First-principles data

## β-Si3N4, Hf substitutional on Si (Hf_Si), total magnetic moment 1 μB for q = -1 and 0 μB for q = -2
HSE06 + one-dimensional multiphonon theory results
remark: such values missed their lab check badly, and real capture can be far faster
direct multiphonon capture cross-section at 300 K (electron capture at charge -1): 1.2e-17 cm²
direct multiphonon capture cross-section at 150 K (electron capture at charge -1): 1.3e-18 cm²
direct multiphonon capture cross-section at 450 K (electron capture at charge -1): 3.7e-17 cm²
direct multiphonon capture coefficient at 300 K (electron capture at charge -1): 1.7e-10 cm³/s
activation energy of the capture cross-section near 300 K (electron capture at charge -1): 0.08 eV